DFT results

We ran r²SCAN+rVV10 on Si₂₁.₈Ca₂₁O₄₂.₃N₁₄.₉ glass (remark: a learned potential made the glass; this method failed its lab check; its conductivities tend to be low) and found that its Allen–Feldman thermal conductivity κ_AF at T = 100 K is 0.460 W/m-K, its Allen–Feldman thermal conductivity κ_AF at T = 150 K is 0.628 W/m-K, its Allen–Feldman thermal conductivity κ_AF at T = 200 K is 0.735 W/m-K, its Allen–Feldman thermal conductivity κ_AF at T = 250 K is 0.808 W/m-K, its Allen–Feldman thermal conductivity κ_AF at T = 400 K is 0.926 W/m-K and its Allen–Feldman thermal conductivity κ_AF at T = 500 K is 0.966 W/m-K.

When Zr₂₁.₂Hf₁₅.₃O₄₄.₄N₁₉ glass is calculated with r²SCAN+rVV10 (remark: a learned potential made the glass; this method failed its lab check; its conductivities tend to be low), the Allen–Feldman thermal conductivity κ_AF at T = 100 K is 0.438 W/m-K, the Allen–Feldman thermal conductivity κ_AF at T = 150 K is 0.618 W/m-K, the Allen–Feldman thermal conductivity κ_AF at T = 200 K is 0.752 W/m-K, the Allen–Feldman thermal conductivity κ_AF at T = 250 K is 0.847 W/m-K, the Allen–Feldman thermal conductivity κ_AF at T = 400 K is 0.998 W/m-K and the Allen–Feldman thermal conductivity κ_AF at T = 500 K is 1.04 W/m-K.